First-principles data

DFT-r2SCAN predicts that the (100) surface plane of CoZr2Sc (#62) (9.2 Å thick) has a surface energy of 1.8 J/m². HISS gives a lead-on-aluminum substitution (3-fold site) in Al2Hf2Si2C5 (#160) (substituted fraction x = 1/8) a density of states within about 0.4 eV of the Fermi level of 0.131 states/eV per atom. DFT-r2SCAN gives MoTa2N3 (#189) a volume of 11 Å³ per atom. PET-OMat-S+D3(BJ) (machine-learned potential) predicts that a rubidium-on-potassium substitution in CoK2S2 (#72) (substituted fraction x = 1/12) (remark: not the ground state) has a substitution energy of 0.1 eV. MACE-MPA-0+D3(BJ) (machine-learned potential) gives NaLiBe2P2 (P-3m1) an energy of formation of -0.5 eV per atom. HSE12 predicts that a neutral gold-on-indium antisite defect in InAu6Hf (#12) (periodic cell with 32 atoms) has a density of states within about 0.4 eV of the Fermi level of 0.221 states/eV per atom. N12 predicts that the (001) surface plane of KGeTe3 (#2) (19.6 Å thick) has an ionization potential of 3.4 eV. DFT-PBEsol predicts that Zn3Cu2Ni (#123) has a volume of 12 Å³ per atom. SevenNet-l3i5 (machine-learned potential) predicts that Ru5FeTi3Si3 (#44) has an energy of formation of -0.8 eV per atom. MACE-MPA-0 (machine-learned potential) gives a tellurium-on-selenium substitution (site 4 of 4) in Cd2MgSSe2 (#8) (substituted fraction x = 1/12) a substitution energy of 0.6 eV. r2SCAN+D3(BJ) gives an aluminum-on-gallium substitution in ordered Sc0.25In0.5Ga0.25N (#12) (substituted fraction x = 1/6) a calculated widest gap near the Fermi level of 1.519 eV and a calculated gap between filled and empty levels of 1.519 eV. DFT-PBEsol gives a carbon-on-nitrogen substitution (site 8 of 8) in ordered Sc0.125In0.375Ga0.5N (#6) (substituted fraction x = 1/16) a substitution energy of 3.2 eV. r2SCAN+SOC predicts that the (010) surface plane of W2B3 (#44) (12.3 Å thick) has a density of states within about 0.2 eV of the Fermi level of 0.348 states/eV per atom. DFT-PBEsol gives Au2Hf (#139) a density of states within about 0.4 eV of the Fermi level of 0.451 states/eV per atom. DFT-r2SCAN predicts that Zr4C3O (#65) has a lattice constant a of 6.646 Å, a lattice constant b of 9.345 Å, a lattice constant c of 3.306 Å, a density of 6.744 g/cm³, a mean distance to the nearest neighbour of 2.316 Å and a mean distance from C to its 6 nearest neighbours of 2.327 Å. DFT-HSE06 predicts that the (001) surface plane of K2NiF4-type Ca2SiO4 (17.4 Å thick) has a calculated smallest direct gap of 4.557 eV. DFT-PBEsol predicts that the (11-20) surface plane of PdIr2Fe (#160) (5.4 Å thick) has a surface energy of 2.8 J/m². SCAN+rVV10 gives the (100) surface plane of RhAsP (#14) (10.9 Å thick) an ionization potential of 5.3 eV. TASK predicts that the (101) surface plane of Co4YBaP4 (#123) (3.5 Å thick) (remark: doubtful) has a work function of 4.0 eV. SevenNet-l3i5 (machine-learned potential) predicts that PbSrTe2 (#162) has a bulk modulus of 29 GPa. DFT-r2SCAN gives an indium-on-gallium substitution in AlGa2 (#123) (substituted fraction x = 1/36) a substitution energy of 0.2 eV. mBEEF gives a neutral vacancy on the molybdenum sublattice (site 5 of 5) in Mo11W (#71) (supercell size: 24 atoms, chemical potential limit: W-rich) (remark: doubtful: it includes the strain energy of another functional's geometry) a defect formation energy of 3.5 eV. r2SCAN+D3(BJ) predicts that a neutral vacancy on the cesium sublattice in MgCsBr3 (#194) (30-atom simulation cell, with respect to the elemental phases) (remark: doubtful: it includes the strain energy of another functional's geometry) has a defect formation energy of 5.8 eV. r2SCAN+SOC gives a gold-on-magnesium substitution in CuZr4Mg (#123) (substituted fraction x = 1/4) a density of states within about 0.4 eV of the Fermi level of 0.804 states/eV per atom. DFT-r2SCAN gives a neutral lithium-on-cadmium antisite defect in CdLiRb2F6 (#225) (periodic cell with 40 atoms) a mean outward shift of the defect site's first shell of neighbours of -0.006 Å and a largest shift of a host atom of 0.107 Å. DFT-r2SCAN predicts that CoIrSrO6 (#149) has an elastic constant C33 of 110.9 GPa, an elastic constant C44 of 36.92 GPa, a Poisson's ratio (Hill average) of 0.322, a longitudinal speed of sound in a polycrystal of 5.185 km/s, a transverse speed of sound in a polycrystal of 2.656 km/s and an elastic Debye temperature of 377.1 K. HSEsol gives a tungsten-on-vanadium substitution in VAgRb2Se4 (#70) (substituted fraction x = 1/4) a calculated gap between filled and empty levels of 1.290 eV, a net spin moment of the cell of 1 μB and a largest spin moment on one atom of 1.064 μB. WC predicts that the (100) surface plane of PtRh2 (#139) (5.4 Å thick) (remark: doubtful) has a density of states within about 0.2 eV of the Fermi level of 2.142 states/eV per atom. PBEsol+SOC predicts that Ni substituting for Hg in zinc-blende HgSe (F-43m) (1 in 16) (remark: doubtful: the moment doesn't fit the electron count, so bands are partly filled on this k-mesh) has a net spin moment of the cell of 1.808 μB, a largest spin moment on one atom of 0.955 μB and a largest orbital moment on one atom, in size of 0.240 μB. DFT-r2SCAN gives Cu2Pt3Ag4 (Imm2) a mean distance from Cu to its 12 nearest neighbours of 2.775 Å. DFT-PBEsol gives TiTa4Nb5 (P4/mmm) a volume of 17 Å³ per atom. vdW-DF3-opt1 predicts that the (100) surface plane of BiF3 (#62) (6.5 Å thick) has an ionization potential of 8.0 eV.